{"formula": "NiWO4(120) (P2/c) contacted by Ni2Si(001) (Pnma)", "xc": "r2SCAN+rVV10 with HSE06 band edges", "remark": "this method failed a lab check: a barrier's change between two metals on one substrate", "Schottky barrier Φ_n [eV]": 0.780, "Schottky barrier Φ_p [eV]": 3.11}
{"formula": "TiSi2–Si(111) interface", "xc": "r2SCAN with HSE06 band edges", "Schottky barrier Φ_n [eV]": 0.455, "Schottky barrier Φ_p [eV]": 0.664, "observed": "TiSi2 on Si: Schottky barrier for electrons = 0.61 eV (n-type Si), Schottky barrier for holes = 0.49 eV (p-type Si)"}
{"formula": "AgGaSe2(101) (I-42d) contacted by Pt(110) (Fm-3m), lattice match 3", "xc": "r2SCAN+rVV10 with HSE06 band edges", "remark": "this method failed a lab check: a barrier's change between two metals on one substrate", "Schottky barrier Φ_n [eV]": 0.567, "Schottky barrier Φ_p [eV]": 0.822}
{"formula": "Sb(0001)/MgF2(110)", "xc": "r2SCAN+rVV10 with HSE06 band edges", "Schottky barrier Φ_n [eV]": 2.83}
{"formula": "Im-3m Ta(110) on R-3m Sr3V2O8(0001)", "xc": "r2SCAN+rVV10 with HSE06 band edges", "remark": "this method failed a lab check: a barrier's change between two metals on one substrate", "Schottky barrier Φ_n [eV]": 0.432, "Schottky barrier Φ_p [eV]": 4.80}
{"formula": "P63/mmc La(0001) on P63/mmc LaSeF(0001)", "xc": "r2SCAN+rVV10 with HSE06 band edges", "remark": "this method failed a lab check: a barrier's change between two metals on one substrate", "Schottky barrier Φ_n [eV]": -0.139, "Schottky barrier Φ_p [eV]": 2.59}
{"formula": "Na2O(110) (Fm-3m) contacted by MgB2(0001) (P6/mmm), lattice match 4", "xc": "r2SCAN+rVV10 with HSE06 band edges", "remark": "this method failed a lab check: a barrier's change between two metals on one substrate", "Schottky barrier Φ_n [eV]": -0.0386, "Schottky barrier Φ_p [eV]": 3.63}
{"formula": "P63/mmc Pr(0001) on Fddd InOF(100)", "xc": "r2SCAN+rVV10 with HSE06 band edges", "remark": "this method failed a lab check: a barrier's change between two metals on one substrate; 4f levels left out", "Schottky barrier Φ_n [eV]": -0.632, "Schottky barrier Φ_p [eV]": 3.77}
{"formula": "Ga2O3(01-12) (R-3c) contacted by Nb(100) (Im-3m)", "xc": "r2SCAN+rVV10 with HSE06 band edges", "remark": "this method failed a lab check: a barrier's change between two metals on one substrate", "Schottky barrier Φ_n [eV]": 0.749, "Schottky barrier Φ_p [eV]": 3.89}
{"formula": "Mo(100)/ML SnS2 contact", "xc": "r2SCAN+rVV10 with HSE06 band edges", "remark": "the sheet didn't stay whole; this method failed a lab check: a barrier's change between two contacts, against spectra", "Schottky barrier Φ_n [eV]": 0.609, "Schottky barrier Φ_p [eV]": 1.85}
{"formula": "AlF3(01-12) (R-3c) contacted by Au(111) (Fm-3m)", "xc": "r2SCAN+rVV10 with HSE06 band edges", "remark": "this method failed a lab check: a barrier's change between two metals on one substrate", "Schottky barrier Φ_n [eV]": 2.42, "Schottky barrier Φ_p [eV]": 8.33}
{"formula": "Ru(0001)/NaCl(110)", "xc": "r2SCAN+rVV10 with HSE06 band edges", "Schottky barrier Φ_n [eV]": 2.63}
{"formula": "P63mc MoN(11-20) on P3221 SiO2(10-10)", "xc": "r2SCAN+rVV10 with HSE06 band edges", "remark": "this method failed a lab check: a barrier's change between two metals on one substrate", "Schottky barrier Φ_n [eV]": 2.51, "Schottky barrier Φ_p [eV]": 5.35}
{"formula": "NaTmS2(10-14) (R-3m) contacted by Pt(100) (Fm-3m)", "xc": "r2SCAN+rVV10 with HSE06 band edges", "remark": "this method failed a lab check: a barrier's change between two metals on one substrate; 4f levels left out", "Schottky barrier Φ_n [eV]": 1.30, "Schottky barrier Φ_p [eV]": 1.87}
{"formula": "Sb2Se3(100) (Pnma) contacted by RuAl(100) (Pm-3m)", "xc": "r2SCAN+rVV10 with HSE06 band edges", "remark": "this method failed a lab check: a barrier's change between two metals on one substrate", "Schottky barrier Φ_n [eV]": 0.363, "Schottky barrier Φ_p [eV]": 0.978}
{"formula": "CdSe(100) (F-43m) contacted by Mo2N(001) (I4_1/amd)", "xc": "r2SCAN+rVV10 with HSE06 band edges", "remark": "this method failed a lab check: a barrier's change between two metals on one substrate", "Schottky barrier Φ_n [eV]": 0.277, "Schottky barrier Φ_p [eV]": 1.11}
{"formula": "ScAlN2(100) (Pmc2_1) [wurtzite (11-20)] contacted by NiSb2(010) (Pnnm)", "xc": "r2SCAN+rVV10 with HSE06 band edges", "remark": "this method failed a lab check: a barrier's change between two metals on one substrate", "Schottky barrier Φ_n [eV]": 2.51, "Schottky barrier Φ_p [eV]": 1.70}
{"formula": "Ni(001) on ZrO2(101) (tetragonal zirconia structure)", "xc": "r2SCAN+rVV10 with HSE06 band edges", "Schottky barrier Φ_n [eV]": 1.81, "observed": "Ni on ZrO2: Schottky barrier for electrons = 3.2 eV (ALD film on (100) Si, internal photoemission)"}
{"formula": "monolayer MoS2 on Mo(111)", "xc": "r2SCAN+rVV10 with HSE06 band edges", "remark": "the sheet didn't stay whole; this method failed a lab check: a barrier's change between two contacts, against spectra", "Schottky barrier Φ_n [eV]": 0.762, "Schottky barrier Φ_p [eV]": 1.32}
{"formula": "Sr2Si(100) (Pnma) contacted by Mo5Ge3(100) (I4/mcm)", "xc": "r2SCAN+rVV10 with HSE06 band edges", "remark": "this method failed a lab check: a barrier's change between two metals on one substrate", "Schottky barrier Φ_n [eV]": 0.223, "Schottky barrier Φ_p [eV]": 0.569}
{"formula": "BiVO4(010) (Pbcn) contacted by Co2Si(001) (Pnma)", "xc": "r2SCAN+rVV10 with HSE06 band edges", "remark": "this method failed a lab check: a barrier's change between two metals on one substrate", "Schottky barrier Φ_n [eV]": 0.760, "Schottky barrier Φ_p [eV]": 2.79}
{"formula": "I4/mmm Y2BiO2(103) on P21/m In6S7(001)", "xc": "r2SCAN+rVV10 with HSE06 band edges", "remark": "this method failed a lab check: a barrier's change between two metals on one substrate", "Schottky barrier Φ_n [eV]": -0.0120, "Schottky barrier Φ_p [eV]": 0.717}
{"formula": "Rh(001) on PbF2(110) (fluorite structure)", "xc": "r2SCAN+rVV10 with HSE06 band edges", "Schottky barrier Φ_n [eV]": 2.53}
{"formula": "Co(0001)/ML MoSSe (S side down) contact", "xc": "r2SCAN+rVV10 with HSE06 band edges", "remark": "this method failed a lab check: a barrier's change between two contacts, against spectra", "Schottky barrier Φ_n [eV]": 0.560, "Schottky barrier Φ_p [eV]": 1.39}
{"formula": "SnSe(100) (Pnma) contacted by NbB(001) (Cmcm)", "xc": "r2SCAN+rVV10 with HSE06 band edges", "remark": "this method failed a lab check: a barrier's change between two metals on one substrate", "Schottky barrier Φ_n [eV]": 0.127, "Schottky barrier Φ_p [eV]": 0.856}
{"formula": "P(010) (Cmce) contacted by HoMg(110) (Pm-3m)", "xc": "r2SCAN+rVV10 with HSE06 band edges", "remark": "this method failed a lab check: a barrier's change between two metals on one substrate; 4f levels left out", "Schottky barrier Φ_n [eV]": 0.241, "Schottky barrier Φ_p [eV]": 0.152}
{"formula": "CuAu(101)/La-terminated La2SiO5(010)", "xc": "r2SCAN+rVV10 with HSE06 band edges", "Schottky barrier Φ_n [eV]": 2.46}
{"formula": "AgGaSe2(101) (I-42d) contacted by TiSe2(0001) (P-3m1)", "xc": "r2SCAN+rVV10 with HSE06 band edges", "remark": "this method failed a lab check: a barrier's change between two metals on one substrate", "Schottky barrier Φ_n [eV]": 0.997, "Schottky barrier Φ_p [eV]": 0.392}
{"formula": "CuAu(101)/MgO(001)", "xc": "r2SCAN+rVV10 with HSE06 band edges", "Schottky barrier Φ_n [eV]": 4.21}
{"formula": "Cu3TaTe4(110) (P-43m) contacted by Ti5Se4(100) (I4/m)", "xc": "r2SCAN+rVV10 with HSE06 band edges", "remark": "this method failed a lab check: a barrier's change between two metals on one substrate", "Schottky barrier Φ_n [eV]": 0.829, "Schottky barrier Φ_p [eV]": 0.804}
{"formula": "NiSi2–Ge(110) interface", "xc": "r2SCAN with HSE06 band edges", "Schottky barrier Φ_n [eV]": 0.478, "Schottky barrier Φ_p [eV]": 0.175}
{"formula": "NaAlF4(010) (Cmcm) contacted by Cu(110) (Fm-3m)", "xc": "r2SCAN+rVV10 with HSE06 band edges", "remark": "this method failed a lab check: a barrier's change between two metals on one substrate", "Schottky barrier Φ_n [eV]": 2.44, "Schottky barrier Φ_p [eV]": 6.85}